Simulation summary

At the WC level, MnFePtNi [#47] (+0.8% [100] uniaxial strain) shows a total magnetic moment per atom of 1.8 Bohr magnetons per atom.